Compound	Space group	System	Functional	Result
Cs₂Pb₂Cl₃I₃	Pmm2	pressure: 1.5 GPa	PBE	lattice constant a 5.875 Å; lattice constant b 8.344 Å; lattice constant c 8.520 Å; density 4.641 g/cm³; mean distance to the nearest neighbour 3.074 Å; shortest distance from I to its first shell of neighbours 3.034 Å
Sr₂AlBiO₆ (strontium aluminum bismuth oxide)	P4/mmm	-	PBEsol	elastic constant C44 85.39 GPa; Poisson's ratio (Hill average) 0.229; longitudinal speed of sound in a polycrystal 6.347 km/s; transverse speed of sound in a polycrystal 3.765 km/s; elastic Debye temperature 529.0 K
TiMoNb₂Co₈ intermetallic	P3m1	-	SevenNet-0 (machine-learned potential)	bulk modulus 210 GPa
BaSb₂O₆	P-31m	+2.4% biaxial strain parallel to (0001), zero out-of-plane strain	r2SCAN	computed band gap 3.24 eV